Within RPBE, a single Co adatom on one layer of pseudomorphic Co on Cu(111) (remark: the same calculation in r2SCAN+rVV10 missed its lab check on metal adatoms; the added element's arrangement is assumed) is found to have an energy change on adsorbing an isolated atom on the surface (negative if bound) of -3.839 eV.
Within PBEsol, a single Ru adatom on a pseudomorphic Ir bilayer on Ru(0001) (remark: the same calculation in r2SCAN+rVV10 missed its lab check on metal adatoms; functionals disagree on its spin; the added element's arrangement is assumed) is found to have an energy change on adsorbing an isolated atom on the surface (negative if bound) of -5.975 eV.
Ir/W(100) (single adatom) was studied in RPBE (remark: the same calculation in r2SCAN+rVV10 missed its lab check on metal adatoms), where its energy change on adsorbing an isolated atom on the surface (negative if bound) equals -7.350 eV.
Within PBEsol, N/Mo(110) (single adatom) (remark: not checked against measurements) is found to have an energy change on adsorbing an isolated atom on the surface (negative if bound) of -7.344 eV.